Calculated properties

CuMnF₄ (space group I4/mcm, #140)
functional: r2SCAN meta-GGA
magnetization M: 0.67 μB per atom

RhTeCl (space group P3m1, #156)
functional: r²SCAN+rVV10
magnetization M: 0.00 μB per atom

BeSiN₂ (space group P-4m2, #115)
functional: DFT (PBE)
magnetization M: 0.00 μB per atom

MnSnBr₄ (space group P2₁2₁2, #18)
functional: r²SCAN+U+rVV10
magnetization M: 0.00 μB per atom

KAuTe (space group Cmcm, #63)
functional: HSEsol
magnetization M: 0.00 μB per atom

Mn₂FeS₃ (space group P6₃22, #182)
functional: r2SCAN meta-GGA
magnetization M: 0.00 μB per atom

Mn₂NF (space group I-42d, #122)
functional: r²SCAN+U
magnetization M: 0.00 μB per atom

α-MoCl₃ (space group C2/m, #12)
functional: HSE06+D3
magnetization M: 0.00 μB per atom

Ti₄Ga (space group I4/m, #87)
functional: r2SCAN meta-GGA
remark: the magnetic order is undecided
magnetization M: 0.00 μB per atom

Bi2Si2O7 (space group P-3)
functional: DFT (PBE)
magnetization M: 0.00 μB per atom

Na₃VO₄·3H₂O (space group R3, #146)
functional: r2SCAN meta-GGA
magnetization M: 0.00 μB per atom

B₂O₃ (space group Fdd2, #43)
functional: r2SCAN meta-GGA
magnetization M: 0.00 μB per atom

GaAl3N4 (space group I-42m)
functional: r2SCAN meta-GGA
magnetization M: 0.00 μB per atom

Tl₂HgSiTe₄ (space group I-42m, #121)
functional: r²SCAN+rVV10
magnetization M: 0.00 μB per atom

SrCa₂SnS₄ (space group P2/m, #10)
functional: DFT (PBEsol)
magnetization M: 0.00 μB per atom

BaI2 (space group Fm-3m)
functional: DFT (PBE)
magnetization M: 0.00 μB per atom